| Formula | Symmetry | System | Functional | Remark | Result |
|---|---|---|---|---|---|
| CoRh4 | C2/m, #12 | - | r2SCAN meta-GGA | - | density of states N(E) averaged over approximately EF ± 0.4 eV 1.240 states/eV per atom; spin polarisation of the electronic states near the Fermi level -10.26 %; largest local magnetic moment (spin contribution) 2.144 μB |
| Zn2LaBaSi2 | C2/m, #12 | - | DFT (PBEsol) | - | density of states N(E) averaged over approximately EF ± 0.4 eV 0.537 states/eV per atom |
| Ga2MoTi3 | P2/m, #10 | - | optB88-vdW | - | density of states N(E) averaged over approximately EF ± 0.4 eV 0.614 states/eV per atom |
| ordered Pt5Si0.5Ge0.5 | P-1, #2 | - | r2SCAN meta-GGA | doubtful: the cells may differ in a second way, such as a distortion that only some of them made, so their differences needn't come from the stated change | density of states N(E) averaged over approximately EF ± 0.4 eV 0.756 states/eV per atom; highest zone-center phonon frequency of the computed cell 416.2 1/cm |
| Al6TiSc | Fm-3m, #225 | - | LAK | - | density of states N(E) averaged over approximately EF ± 0.4 eV 0.387 states/eV per atom |
| MoAl3 | Fmmm | - | r2SCAN meta-GGA | - | density of states N(E) averaged over approximately EF ± 0.4 eV 0.673 states/eV per atom; highest zone-center phonon frequency of the computed cell 411.6 1/cm |
| Zr2SnPtSe4Te4 | Cm | - | DFT-LDA | - | density of states N(E) averaged over approximately EF ± 0.4 eV 0.242 states/eV per atom |
| Ni2MgAsP | Fmm2, #42 | - | HSE06 hybrid DFT | - | density of states N(E) averaged over approximately EF ± 0.4 eV 0.308 states/eV per atom |
| NbTi4S5Se5 | P3m1, #156 | - | MN15-L | - | density of states N(E) averaged over approximately EF ± 0.4 eV 0.301 states/eV per atom |
| VWGe | P4/nmm, #129 | - | r2SCAN+D3(BJ) | - | density of states N(E) averaged over approximately EF ± 0.4 eV 0.675 states/eV per atom |
| lithium ozonide | Imm2, #44 | - | DFT (PBEsol) | - | density of states N(E) averaged over approximately EF ± 0.4 eV 0.201 states/eV per atom |
| CoTa5 | P2/m, #10 | - | DFT (PBEsol) | - | density of states N(E) averaged over approximately EF ± 0.4 eV 0.825 states/eV per atom; spin polarisation of the electronic states near the Fermi level 1.64 %; highest zone-center phonon frequency of the computed cell 196.8 1/cm; largest local magnetic moment (spin contribution) 0.686 μB |
| Ru6WNbSi4 | I4/mmm, #139 | +1% uniaxial strain along [001], other dimensions held | DFT (PBEsol) | - | density of states N(E) averaged over approximately EF ± 0.4 eV 0.526 states/eV per atom; energy relative to the unstrained structure 1.886 meV per atom; uniaxial tensile stress (negative in compression) 4.203 GPa |
| HfCo2Si2 | Fmmm, #69 | - | HSE06 hybrid DFT | - | density of states N(E) averaged over approximately EF ± 0.4 eV 0.288 states/eV per atom |
| GeIn4STe6 | P-3m1, #164 | on the lattice of GeSc4STe6 | r2SCAN+rVV10 | - | density of states N(E) averaged over approximately EF ± 0.4 eV 0.275 states/eV per atom |
| Au5V | P2/m, #10 | -0.75% biaxial strain in the (001) plane | r2SCAN meta-GGA | - | density of states N(E) averaged over approximately EF ± 0.4 eV 0.477 states/eV per atom; highest zone-center phonon frequency of the computed cell 189.0 1/cm; largest local magnetic moment (spin contribution) 2.665 μB; energy relative to the unstrained structure 0.749 meV per atom; average in-plane stress (tensile positive) -0.833 GPa |
| Pd6Ti2ZrMg3 | Immm, #71 | - | HISS | - | density of states N(E) averaged over approximately EF ± 0.4 eV 0.548 states/eV per atom |
| RuAl | P2/m | - | HSE06 hybrid DFT | - | density of states N(E) averaged over approximately EF ± 0.4 eV 0.617 states/eV per atom |
| AuAgGe2Se2S4 | Cm, #8 | - | HSE06+D3(BJ) | - | density of states N(E) averaged over approximately EF ± 0.4 eV 0.282 states/eV per atom |
| VPd3 | Fmmm | - | r2SCAN meta-GGA | - | density of states N(E) averaged over approximately EF ± 0.4 eV 0.908 states/eV per atom; spin polarisation of the electronic states near the Fermi level 37.11 %; largest local magnetic moment (spin contribution) 1.473 μB |
| ordered SnSb0.5As2.5 | Fmm2, #42 | - | DFT (PBEsol) | - | density of states N(E) averaged over approximately EF ± 0.4 eV 0.416 states/eV per atom; highest zone-center phonon frequency of the computed cell 185.6 1/cm |
| V6C3N2 | C2/m, #12 | - | r2SCAN meta-GGA | - | density of states N(E) averaged over approximately EF ± 0.4 eV 0.585 states/eV per atom |
| W4Ti | P-1, #2 | - | OFR2 | - | density of states N(E) averaged over approximately EF ± 0.4 eV 0.635 states/eV per atom |
| La3PbO2 | Fmmm | - | HSE06 hybrid DFT | - | density of states N(E) averaged over approximately EF ± 0.4 eV 0.314 states/eV per atom; highest zone-center phonon frequency of the computed cell 371.8 1/cm |